Calculated properties

Crystal, Symmetry, Case, Method, Result
Ti4MoBi, C2/m, "(010) surface, 6.8 Å film", r2SCAN, D(E) averaged from about 0.2 eV below to about 0.2 eV above E_F 1.116 states/eV per atom
Hf4NiSn, P4/mcc, "(101) surface, 6.3 Å film", vdW-DF3-opt2, D(E) averaged from about 0.2 eV below to about 0.2 eV above E_F 1.115 states/eV per atom
NbRh2Al3 (110) surface, No. 123, 6.2 Å film, rev-vdW-DF2, D(E) averaged from about 0.2 eV below to about 0.2 eV above E_F 0.752 states/eV per atom
L12 CrPt3, Pm-3m, "(311) surface, 7.0 Å film", vdW-DF-cx, D(E) averaged from about 0.2 eV below to about 0.2 eV above E_F 1.246 states/eV per atom; spin polarization near E_F 45.33 %; max. atomic spin moment m_s 3.148 Bohr magnetons
La6In2Al (10-10) surface, No. 189, 21.9 Å film, LDA, D(E) averaged from about 0.2 eV below to about 0.2 eV above E_F 1.473 states/eV per atom
WCuAl, P3112, -, r2SCAN+SOC, D(E) averaged from about 0.2 eV below to about 0.2 eV above E_F 0.548 states/eV per atom
LaTaSi3, No. 194, -, r2SCAN, D(E) averaged from about 0.2 eV below to about 0.2 eV above E_F 0.422 states/eV per atom
La6Co2Ni (11-20) surface, No. 162, 10.3 Å film, PBEsol, D(E) averaged from about 0.2 eV below to about 0.2 eV above E_F 1.048 states/eV per atom
CoPd3 (110) surface, No. 123, 3.8 Å film, r2SCAN, D(E) averaged from about 0.2 eV below to about 0.2 eV above E_F 1.010 states/eV per atom; max. atomic spin moment m_s 2.360 Bohr magnetons
TiCu2, -, "(10-10) thin film, about 7 Å thick, with Ag for the outermost Cu", HSE06, D(E) averaged from about 0.2 eV below to about 0.2 eV above E_F 0.787 states/eV per atom
CeSbTe, -, "(001) film, about 9 Å thick", PBEsol+SOC, D(E) averaged from about 0.2 eV below to about 0.2 eV above E_F 2.866 states/eV per atom; max. atomic spin moment m_s 0.548 Bohr magnetons; maximum absolute m_orb over all atomic sites 0.845 Bohr magnetons
Zr5TiC6 (100) surface, No. 12, 20.8 Å film, r2SCAN, D(E) averaged from about 0.2 eV below to about 0.2 eV above E_F 0.122 states/eV per atom